According to PBE, the (11-20) facet of HfZrSe4 (hafnium zirconium selenide) (R-3m) (7.4 Å slab) has a density of states within about 0.2 eV of the Fermi level of 0.253 states/eV per atom.
At the WC level, the (001) surface of NiSbSe (P213) (9.0 Å film) shows a density of states within about 0.2 eV of the Fermi level of 0.448 states/eV per atom.